At the r2SCAN level, the (310) face of orthorhombic Ba2NiSi [Cmcm] (alt. termination) shows a surface energy of 0.43 J/m^2.
At the r²SCAN+rVV10 level, the (111) face of orthorhombic KInCl2 [Cmcm] shows a surface energy of 0.18 J/m^2.
At the PBE level, the (010) surface of LuAsTe [Cmcm] shows a surface energy of 0.01 J/m^2.
At the r²SCAN+rVV10 level, the (001) face of tetragonal La2CdSe4 [I-42d] (remark: perhaps lowered by a distortion) shows a surface energy of 0.67 J/m^2.
At the r2SCAN level, the (21-31) face of hexagonal BaAu5 [P6/mmm] shows a surface energy of 0.77 J/m^2.
At the r2SCAN level, the (100) face of L1₀-ordered AgAu shows a surface energy of 1.04 J/m^2.
At the PBE level, the (100) face of tetragonal BaLaIr4Sn4 [P4mm] shows a surface energy of 0.86 J/m^2.
At the r2SCAN level, the (100) face of cubic SrYNi4 [F-43m] (alt. termination) shows a surface energy of 1.18 J/m^2.